Calculated properties

L10 FeNi (P4/mmm), (110) surface, 5.2 Å film
functional: PBEsol
work function φ: 4.8 eV

C2NbTa (100) surface (C2/m), 11.0 Å thick layer
functional: PBE
work function φ: 4.0 eV